[DD-RSH-CAM] cubic GaP, N interstitial: distance from the N atom to its nearest neighbour, P (charge +1) = 1.69 Å, distance from the N atom to its nearest neighbour, P (charge 0) = 1.61 Å, distance from the N atom to its nearest neighbour, P (charge -1) = 1.62 Å